First-principles data

With HSE06 on r2SCAN geometries, we obtain for interstitial K in a-C:H (36 at.% H) (charge state 0, averaged over the lowest-energy site in each cell) (remark: not checked against measurements; the glass is a bond-switching model; the glass settled further in some cells; charge or spin leaves the guest in some cells) a solution energy relative to a free K atom of -0.33 eV.